DFT results

Task: estimate the r²SCAN+rVV10 result for NdYb3S6 (P21/m) (T = 300 K).
Answer: median heat-carrier speed in the most thermally conductive direction 1.4 km/s and median lifetime of the phonons responsible for heat conduction along the easiest heat-flow direction 13 ps

Task: estimate the r²SCAN+rVV10 result for MoTe2 (P-6m2) (T = 300 K).
Answer: median group velocity of heat-carrying phonons along the direction of lowest thermal conductivity 1.2 km/s and median relaxation time τ of the heat carriers in the most thermally resistive direction 110 ps

Q: What does r²SCAN+rVV10 give for BiSeI (Pnma) (at 300 K)?
A: The median group velocity of heat-carrying phonons along the direction of lowest thermal conductivity is 0.69 km/s and the median relaxation time τ of the heat carriers in the most thermally resistive direction is 15 ps.

Q: What does r²SCAN+rVV10 give for Lu(OH)2Cl (P21/m) (T = 300 K)?
A: The median heat-carrier speed in the most thermally conductive direction is 1.9 km/s and the median lifetime of the phonons responsible for heat conduction along the easiest heat-flow direction is 6.9 ps.

Q: What does r2SCAN give for BaBe2(BO3)2 (Fddd) (at 300 K)?
A: The median group velocity of heat-carrying phonons along the direction of lowest thermal conductivity is 2.2 km/s and the median relaxation time τ of the heat carriers in the most thermally resistive direction is 4.0 ps.

Q: What does r²SCAN+rVV10 give for AuS (C2/m) (T = 300 K)?
A: The median group velocity of heat-carrying phonons along the direction of lowest thermal conductivity is 0.67 km/s and the median relaxation time τ of the heat carriers in the most thermally resistive direction is 42 ps.

Task: estimate the r²SCAN+U result for MoO(PO4) (Cc) (at 300 K).
Answer: median group velocity of heat-carrying phonons along the direction of lowest thermal conductivity 2.1 km/s and median relaxation time τ of the heat carriers in the most thermally resistive direction 9.5 ps

Q: What does r2SCAN give for CaInAlS4 (Cmcm) (T = 300 K)?
A: The median heat-carrier speed in the most thermally conductive direction is 2.2 km/s and the median lifetime of the phonons responsible for heat conduction along the easiest heat-flow direction is 12 ps.

Q: What does r²SCAN+rVV10 give for La2Te4SeS (Amm2) (T = 600 K)?
A: The median heat-carrier speed in the most thermally conductive direction is 1.6 km/s and the median lifetime of the phonons responsible for heat conduction along the easiest heat-flow direction is 2.6 ps.

Q: What does r²SCAN+rVV10 give for CsTlY2S4 (P-6m2) (at 600 K)?
A: The median heat-carrier speed in the most thermally conductive direction is 1.7 km/s and the median lifetime of the phonons responsible for heat conduction along the easiest heat-flow direction is 2.0 ps.

Task: estimate the r2SCAN result for BaCuSi2O6 (I41/acd) (T = 600 K).
Answer: median heat-carrier speed in the most thermally conductive direction 1.7 km/s and median lifetime of the phonons responsible for heat conduction along the easiest heat-flow direction 0.49 ps

Q: What does r²SCAN+rVV10 give for MnTeSe4 (C2/m) (T = 600 K)?
A: The median group velocity of heat-carrying phonons along the direction of lowest thermal conductivity is 0.88 km/s and the median relaxation time τ of the heat carriers in the most thermally resistive direction is 16 ps.

Task: estimate the r²SCAN+rVV10 result for MnOSe (Pnma) (T = 600 K).
Answer: median heat-carrier speed in the most thermally conductive direction 2.6 km/s and median lifetime of the phonons responsible for heat conduction along the easiest heat-flow direction 12 ps

Q: What does r²SCAN+U give for Sr2YFeO5 (Cmc21) (T = 300 K)?
A: The median group velocity of heat-carrying phonons along the direction of lowest thermal conductivity is 1.9 km/s and the median relaxation time τ of the heat carriers in the most thermally resistive direction is 7.0 ps.

Task: estimate the r²SCAN+rVV10 result for BaGeSiS4 (P21/m) (T = 600 K).
Answer: median heat-carrier speed in the most thermally conductive direction 1.8 km/s and median lifetime of the phonons responsible for heat conduction along the easiest heat-flow direction 4.2 ps

Task: estimate the r2SCAN result for AuCd-type MoIr (T = 600 K).
Answer: median heat-carrier speed in the most thermally conductive direction 1.7 km/s and median lifetime of the phonons responsible for heat conduction along the easiest heat-flow direction 9.0 ps

Q: What does r2SCAN give for BaNdCuO2(BO3) (P4bm) (T = 300 K)?
A: The median heat-carrier speed in the most thermally conductive direction is 2.1 km/s and the median lifetime of the phonons responsible for heat conduction along the easiest heat-flow direction is 5.3 ps.

Q: What does r2SCAN give for MgSiTeO6 (P-31c) (at 300 K)?
A: The median heat-carrier speed in the most thermally conductive direction is 3.8 km/s and the median lifetime of the phonons responsible for heat conduction along the easiest heat-flow direction is 11 ps.

Task: estimate the r²SCAN+rVV10 result for BaAu2SnS4 (C2221) (at 600 K).
Answer: median heat-carrier speed in the most thermally conductive direction 1.2 km/s and median lifetime of the phonons responsible for heat conduction along the easiest heat-flow direction 6.6 ps

Task: estimate the r2SCAN result for Y2CuInS4 (Cmcm) (T = 300 K).
Answer: median heat-carrier speed in the most thermally conductive direction 1.3 km/s and median lifetime of the phonons responsible for heat conduction along the easiest heat-flow direction 2.2 ps

Task: estimate the r2SCAN result for La2NTeF (I-4m2) (at 600 K).
Answer: median group velocity of heat-carrying phonons along the direction of lowest thermal conductivity 1.9 km/s and median relaxation time τ of the heat carriers in the most thermally resistive direction 7.0 ps

Task: estimate the r2SCAN result for CaSnO3 (Cmcm) (T = 300 K).
Answer: median group velocity of heat-carrying phonons along the direction of lowest thermal conductivity 2.5 km/s and median relaxation time τ of the heat carriers in the most thermally resistive direction 11 ps

Task: estimate the r²SCAN+rVV10 result for InSiS3 (P-31m) (T = 600 K).
Answer: median group velocity of heat-carrying phonons along the direction of lowest thermal conductivity 1.8 km/s and median relaxation time τ of the heat carriers in the most thermally resistive direction 25 ps

Q: What does r2SCAN give for SmPS (Pnma) (at 600 K)?
A: The median group velocity of heat-carrying phonons along the direction of lowest thermal conductivity is 2.0 km/s and the median relaxation time τ of the heat carriers in the most thermally resistive direction is 9.6 ps.